First-principles data

Q: What does r²SCAN+rVV10 give for ThNaS₂ (R3̄m)?
A: The formation energy is -1.9 eV per atom.